Calculated properties

InGaZnO₄ in a low-density amorphous state at 4.75 g/cm³, O atom (bonded to 2 In and 2 Zn; 3.77 Å from the defect) at an O vacancy holding one H (charge +1; as H on metal; the missing O was bonded to 2 In, 1 Ga and 1 Zn; nearest metals Zn at 2.1 Å, Ga at 2.2 Å, In at 2.6 Å, In at 2.7 Å and Ga at 3.3 Å) / r²SCAN (remark: not checked against measurements; a learned potential made the glass; without the cell's charged background, about 0.2 eV higher per unit of positive charge; with the core hole its sign may differ) / initial-state O 1s core-level binding energy shift relative to the O average in the defect-free film 0.21 eV / initial-state chemical shift of the O 1s XPS binding energy from the same atom's defect-free value 0.41 eV
gas-phase reaction GeCl2(C2H4) → GeCl2 + C2H4 / ωB97M(2)//PBE0-D3(BJ) (remark: not checked against measurements; a ligand is only loosely held) / bond dissociation enthalpy (BDE) at 298 K 22.3 kJ mol⁻¹
Ni/Cu(111) (single adatom, 1.5% biaxial tensile strain) / RPBE (remark: not checked against measurements) / ΔE_hop, easy direction 0.046 eV
aqueous C2H5O7P2³⁻, singlet, closed by a hydrogen bond from an acidic OH to another of its oxygens, protonated at alcohol O and phosphoryl O; ligand, in any protonation state: 1-hydroxyethane-1,1-diphosphonate / B3LYP-D4/C-PCM with no outer waters / internuclear distance between the most positively charged H and the O bonded to it 0.977 Å / zero-point vibrational energy 246.6 kJ mol⁻¹
vacancy-compensated antipolar Pbca-Hf₀.₅Zr₀.₅O₂ (12.5 cation% Y, 6.25 cation% Ge, 3.12% of O sites vacant), stress-free, one quasi-random Hf13Zr13Y4Ge2O62 cell / r2SCAN+rVV10 (remark: not checked against measurements) / relative energy (polar Pca2_1 phase = 0) 0.5 meV per formula unit
reaction Ru(acac)2(CO)2* → Ru(acac)2(CO)* + CO* on Ru(0001) precovered with 5.0 H per nm², 1.59 nm² cell, acac: acetylacetonate / harmonic transition-state theory on RPBE//rev-vdW-DF2 (remark: the search may have missed a lower arrangement of the layer; any barrier to entering the layer is left out; may be too fast, as any rise to the separated fragments isn't counted) / log10 of the reactive uptake coefficient at 300 °C, excluding site blocking by the layer -15.5
(001)-oriented monoclinic HfO₂ between (001)-oriented TaN electrodes, Hf atom (bonded to 6 O at 2.06 to 2.24 Å; 5.3 Å into the monoclinic HfO2(001) from the electrode's outer plane) in a stack / r²SCAN (remark: one small model of the interface; the stack has a lower, rebuilt form) / Hf Bader charge (ground state) 2.40 e
initially bare α-quartz SiO2(0001), closed by siloxane bridges, after replacing 0.7 O per nm² by 2 F each, reaction O(surface) + 2 HF(g) → 2 F(surface) + H2O(g), 1.44 nm² cell / RPBE//r2SCAN+rVV10 (remark: not checked against measurements) / average reaction energy from zero to this coverage -1.78 eV
Si(100)-(2×1):NH₂,H with one NH₂ and one H per dimer and the NH₂ groups aligned along one side of the row, reaction N-H* + SiH2Cl2 → N-SiH2Cl* + HCl (first ligand exchange), 1.18 nm² cell / r2SCAN+rVV10 (remark: not checked against measurements) / ΔE_ads before reaction (negative if bound) -0.31 eV / energy of the separated products relative to the separated reactants 0.12 eV / reaction energy at the most stable site found, from separated reactants to separated products 0.06 eV / reaction energy ΔE, separated reactants → adsorbed products (before desorption) -0.18 eV / E_des (product) 0.30 eV
hydrogen-covered silicon (001)-2×1 surface with a single subsurface carbon atom immediately under the reacting site, reaction H(g) + H* → H2(g) (abstraction by a radical) at a surface Si atom, 2.36 nm² cell / RPBE//r2SCAN+rVV10 (remark: r2SCAN+rVV10 missed its lab check on barriers; no saddle was found) / effective energy barrier including the desorption step (largest climb from any state to any later state) 0.09 eV
Ti(CH₂)(CH₃)* dissociation to Ti(CH₃)* + CH₂* on Si-terminated TiSi₂ (C54) (111) / r2SCAN+rVV10//rev-vdW-DF2 (remark: this method puts whole depositions too far uphill) / reaction energy relative to isolated adsorbed species, without coadsorbate interactions 0.01 eV
p-OSG (SiCOH) with 2 CH3 per 3 Si (cell composition Si₂₇C₁₈O₄₅H₅₄), reaction Si-CH3 + HF → Si-F + CH4 of one molecule with one Si-CH3 bond, at one 1.84 Å bond picked for a low product, with the attacked Si bonded to 3 O and 1 C, and the leaving C to 3 H and 1 Si at angles of 109°, 111° and 113° to the bond / rev-vdW-DF2 on r2SCAN+rVV10 geometries (remark: not checked against measurements; the glass is a bond-switching model) / energy of the pre-reaction complex relative to the gas-phase molecule and the bare glass -0.13 eV
β-Si3N4(0001) with 6.0 OH and 6.0 NH per nm², tricarbonyl(1,3-cyclohexadiene)ruthenium adsorbed, 1.50 nm² cell, gas at 10 Pa / transition-state theory on HSE06-D3(BJ)//r2SCAN+rVV10 (remark: not checked against measurements; the slab has a lower form) / log10 θ_eq of the intact molecule at 250 °C, neglecting reactions -8.4
nitrogen-on-oxygen substitutional defect in amorphous indium-gallium-zinc oxide (In:Ga:Zn molar ratio of 5:1:6), mean over sites / HSE06 (remark: a learned potential made the glass; not checked against measurements, and a related check on crystals missed; a single hole may be bound too weakly) / donor ionization energy (+1/0) 0.47 eV / charge-state transition level (0/-1) under the CBM 0.51 eV / charge-state transition level (+1/0) referenced to the VBM 1.68 eV / acceptor ionization energy (0/-1) 1.64 eV
amorphous In-Ga-O with In:Ga = 1:5, O atom (bonded to 3 Ga; 2.77 Å from the defect) at an O vacancy (charge +2; the missing O was bonded to 3 Ga; nearest metals Ga at 2.0 Å, Ga at 2.1 Å, Ga at 2.5 Å, In at 3.0 Å and Ga at 3.3 Å) / r²SCAN (remark: not checked against measurements; a learned potential made the glass; without the cell's charged background, about 0.2 eV higher per unit of positive charge; with the core hole its sign may differ) / initial-state O 1s core-level binding energy shift relative to the O average in the defect-free film 0.40 eV / initial-state chemical shift of the O 1s XPS binding energy from the same atom's defect-free value 0.36 eV
a-Ta₂O₅ with a surface OH coverage of 4.7 per nm², inhibitor layer of aniline (bound by aniline + OH* → C6H6N* + H2O), 1.27 nm² cell / HSE06-D3(BJ)//r2SCAN+rVV10 (remark: r2SCAN+rVV10 missed its lab check on layers' densities and losses; one patch of a glass that a learned potential made; the full layer is unfavourable at 200 °C and 100 Pa; the slab has a lower form) / areal density at saturation (limit: no sites left, or further molecules bound more than 0.5 eV less strongly than the first) 3.9 molecules per nm²
Si substituting for Ru at the Σ3 (112)[1-10] symmetric tilt grain boundary in CsCl-type RuAl, 1.15 solute atoms per nm² / GGA-PBEsol (remark: not checked against measurements) / segregation energy from the same sort of site in bulk RuAl (negative if bound) at the most stable site -0.89 eV
HfZrO4 in Pc, La on Zr's site, polar orthorhombic phase, Hf and Zr in alternate (001) planes, charge +1, spin 1, about C1 symmetry, nucleus: Zr with 7 O at 2.02 to 2.28 Å, 6.76 Å from the atom with the most spin / r2SCAN on HSE06 geometries (remark: a lower, rearranged state exists; the defect's images may have set the spin's place; the isotropic part lacks core polarization; in a test radical the isotropic part was over 25% off the all-electron value) / ⁹¹Zr anisotropic hyperfine coupling constant b (A∥ = a + 2b) -0.42 MHz
zincblende InP in F4̄3m, Au_In defect / r2SCAN+rVV10 with HSE06 band edges / max. stable charge state q 0.00 e / lowest stable defect charge state -2 e
gaseous Ta(NtBu)(NEtMe)2⁻, singlet, anion of: (tert-butylimido)bis(ethylmethylamido)tantalum / ωB97X-D3(BJ) / Hirshfeld partial charge on tantalum 0.20 e / net charge on the tert-butylimido ligand from Hirshfeld population analysis -0.53 e / Hirshfeld charge on each ethylmethylamido ligand -0.33 e
rocksalt MgO, Pᵢ defect, charge +3, no free-carrier scattering, 1e20 defects/cm³ / r2SCAN + T-matrix and Boltzmann transport (remark: this method missed its lab check on dopants that give free carriers; the defect's scattering is probably a little low) / mean phonon scattering rate at 2 THz due solely to defect-induced IFC changes 17 ns⁻¹ / mean phonon scattering rate at 3 THz due solely to defect-induced IFC changes 93 ns⁻¹ / mean phonon scattering rate at 4 THz due solely to defect-induced IFC changes 220 ns⁻¹ / mean phonon scattering rate at 6 THz due solely to defect-induced IFC changes 390 ns⁻¹ / mean phonon scattering rate at 8 THz due solely to defect-induced IFC changes 330 ns⁻¹ / mean phonon scattering rate at 12 THz due solely to defect-induced IFC changes 340 ns⁻¹
WN in Pm3̄m, Si_W defect / optB86b-vdW on r2SCAN geometries (remark: not checked against measurements) / defect formation energy of dissolved Si, chemical potentials fixed by bulk Si and bulk W 2.34 eV
oxidative attack by peroxyacetic acid on the Si–H bond of SiH₃-H in aqueous medium, 3 further explicit waters, etchant at 1 mol/L, one-step oxidation / LC-ωPBE-D3(BJ)/SMD//B3LYP-D4 (remark: this method missed its lab check) / Gibbs energy of activation at 25 °C taken as the largest increase from the reactants or any preceding minimum 151.7 kJ mol⁻¹ / log10(k_Eyring/s⁻¹) per bond at 25 °C with 1 mol/L etchant -13.8
amorphous Ga-Zn-O with Ga:Zn = 1:2, O atom (bonded to 4 Zn; 2.86 Å from the defect) at an O vacancy holding two H (charge 0; as two H on metals; the missing O was bonded to 1 Ga and 3 Zn; nearest metals Zn at 1.6 Å, Ga at 1.9 Å, Zn at 1.9 Å, Zn at 3.0 Å and Zn at 3.2 Å) / LAK on r2SCAN geometries (remark: such values missed their lab check; a learned potential made the glass) / C_Q(¹⁷O) 1.58 MHz